DFT results

diamond cubic Si (space group Fd-3m), Au on Si's site next to Te on Si's site, charge 0, spin 1/2, about Cs symmetry, nucleus: Si with 4 Si at 2.34 to 2.36 Å, 5.77 Å from the atom with the most spin, mean of 2 alike; DD-PBE0 on HSE06 geometries (remark: the isotropic part lacks core polarization); ²⁹Si isotropic hyperfine coupling constant: -9.92 MHz; axial spin-dipolar term b of the ²⁹Si A-tensor (A∥ = a_iso + 2b): -2.11 MHz
4H-silicon carbide, Si-Sc pair (Si_C–Sc_Si), 4H polytype, charge 0, spin 1/2, on the quasi-cubic site of C and the quasi-cubic site of Si, about C3v symmetry, nucleus: Si with 4 C at 1.90 Å, 3.22 Å from the atom with the most spin; DD-PBE0 on HSE06 geometries (remark: the isotropic part lacks core polarization); ²⁹Si isotropic hyperfine coupling constant: -26.0 MHz; axial spin-dipolar term b of the ²⁹Si A-tensor (A∥ = a_iso + 2b): -0.36 MHz